DFT results

MgSrOTe (P63mc) by HISS → calculated lowest direct band-gap energy E_dir 3.488 eV, directionally averaged hole effective mass (harmonic mean) 0.461 m_0, arithmetic mean of the Voigt and Reuss shear moduli 25.77 GPa, E_VRH 65.78 GPa, C11 85.12 GPa, C12 36.49 GPa